Calculated properties

Compound	System	Theory	Remark	Result
an N dangling bond (backed by two Si) near the interface of SiO2 on Si3N4 (model 2)	1.6 Å into the amorphous Si3N4 from interface 2	HISS	one site in one model; the same calculation in HSE06 missed its lab check	transition level above valence band of amorphous Si3N4 (0/-1) 1.64 eV
monoclinic ZrO2	zirconium-site cadmium, charge -1, spin 1/2, about C1 symmetry, nucleus: O with 3 Zr at 2.08 to 2.17 Å and 1 O at 2.39 Å, 2.39 Å from the atom with the most spin	DD-PBE0 on HSE06 geometries	this charge is never the stable one	isotropic ¹⁷O hyperfine coupling a -31.6 MHz; axial ¹⁷O hyperfine coupling b (A∥ = a + 2b) -32.2 MHz; quadrupole coupling eQVzz/h of ¹⁷O -2.77 MHz; net spin on the atom (in its Voronoi cell) 0.195 electrons
amorphous InGaZnO4 with a surface OH density of 6.9 nm⁻²	band of the symmetric C-H stretch of CH2 bonded to C and N (2 modes per cell) at the reacting site before the step O-SiH2(NEt2)* + H2O → O-SiH2(OH)* + HNEt2 (earlier: SiH2(NEt2)2 binds at O-H and loses NEt2 as HNEt2), A_cell = 1.2 nm²	rev-vdW-DF2	one small patch, and a learned potential made the glass	mean length of the stretching bonds 1.106 Å
indium zinc oxide (amorphous, 1 In per 5 Zn)	O atom (neighbours Zn at 1.98 Å (which has 4 O), Zn at 2.01 Å (4 O), Zn at 2.02 Å (4 O), Zn at 2.14 Å (4 O), Zn at 2.24 Å (4 O); 2.37 Å from the defect) at an O vacancy (charge +2; the missing O was bonded to 4 Zn; nearest metals Zn at 1.7 Å, Zn at 2.4 Å, Zn at 2.7 Å, Zn at 2.9 Å and In at 3.1 Å)	LAK on r2SCAN geometries	such values missed their lab check; a learned potential made the glass; includes a lasting rearrangement of the glass	quadrupole coupling C_Q of ¹⁷O 1.47 MHz; field-gradient asymmetry η 0.80
Ge-doped InSb (F-43m, 2.3×10²⁰ cm⁻³, 1.56% of Sb sites substituted)	ordered neutral dopants, r2SCAN+rVV10 lattice parameters of the pristine host, spin-orbit coupling neglected	r2SCAN	not checked against measurements	Fermi level below the valence band edge 0.126 eV; Fermi level below the conduction band edge 0.220 eV
reaction Ir(C2H4)2(acac)(g) + N2H4(g) → Ir(s) + 5/2 C2H4(g) + 2 HCN(g) + 2 CO(g) + 7/2 H2(g)	acac: acetylacetonate	RPBE//rev-vdW-DF2	this method missed its lab check, putting depositions too far uphill	electronic reaction energy 4.22 eV; reaction free energy with each gas at 1 bar (200 °C) -2.54 eV; reaction free energy with each gas at 1 bar (300 °C) -3.70 eV; reaction free energy with each gas at 1 bar (400 °C) -4.86 eV
Si-Si bond oxidation by H2O2 in water (silicon cluster model SiH2(SiH3)-SiH3)	stepwise oxidative pathway, 1 M etchant, 6 added explicit waters	r2SCAN-D4/SMD//B3LYP-D4	this method missed its lab check	Gibbs energy of the reactant complex relative to the separated reactants (25 °C) 28.8 kJ/mol; Gibbs energy of the first transition state relative to the separated reactants (Si-O forms, 25 °C) 78.3 kJ/mol; Gibbs energy of the intermediate relative to the separated reactants (with the bond whole, 25 °C) 76.3 kJ/mol; Gibbs energy of the second transition state relative to the separated reactants (Si-O forms, Si-Si breaks, O-O breaks and H transfer, 25 °C) 72.2 kJ/mol; Gibbs energy of the product complex relative to the separated reactants (25 °C) -447.2 kJ/mol
β-Si3N4	silicon-site aluminum neighboring silicon-site carbon, spin magnetic moments of 1 and 0 μB in charge states 0 and -1, respectively, metastable in charge state 0	DD-r2SCAN	such values missed their lab check	relaxation energy (charge 0, from the geometry of charge -1) 0.88 eV; Huang Rhys factor (charge 0, from the geometry of charge -1) 12; effective phonon energy (charge 0, along the 0/-1 configuration coordinate) 64 meV; relaxation energy (charge -1, from the geometry of charge 0) 1.03 eV; Huang Rhys factor (charge -1, from the geometry of charge 0) 13; effective phonon energy (charge -1, along the 0/-1 configuration coordinate) 74 meV